First-principles data

With RPBE, we obtain for diffusion of the Si self-interstitial along the coincidence interface of Si-terminated CoSi2(111) with Ta-terminated WC-type TaN(0001) (7:12 lattice match, 10.9° rotation, strains of -2.2% and -2.2% in TaN) (remark: the same calculation in r2SCAN missed its lab check; an idealized interface; may depend on the cell's width; the defect's lowest form includes an antisite, and might come apart) a point-defect segregation energy from bulk CoSi2 (negative if exothermic) of -0.71 eV.

With DFT (r2SCAN), we obtain for diffusion of the Si self-interstitial along the coincidence interface of Si-terminated CoSi2(111) with Ti(0001) (coincidence lattice with 7:12 surface cells, θ = 10.9°, ε(Ti) = -2.2%, -2.2%) (remark: this method missed its lab check; an idealized interface; may depend on the cell's width; metastable, as the host can rebuild around the defect; the host has moments that may be an artifact; the defect probably lies lower away from the interface; not relaxed in its magnetic state; the defect's lowest form includes an antisite, and might come apart; the interface was relaxed in a higher electronic state) a point-defect segregation energy from bulk CoSi2 (negative if exothermic) of -1.11 eV.